First-principles data

trigonal V3Ti3C4Si2 (space group P3m1, #156) | r²SCAN | ρ: 4.962 g/cm³ | mean nearest-neighbour distance: 2.159 Å | lattice parameter along the a axis: 2.998 Å | c-axis lattice parameter: 17.23 Å | average V-site bond length (first coordination sphere): 2.087 Å
orthorhombic In2SeBr3Cl (space group Fmm2, #42) | HSE | ρ: 3.907 g/cm³ | mean nearest-neighbour distance: 2.787 Å | lattice parameter along the a axis: 8.686 Å | cell length b: 10.56 Å | c-axis lattice parameter: 10.82 Å | mean nearest-neighbour distance of Cl: 2.432 Å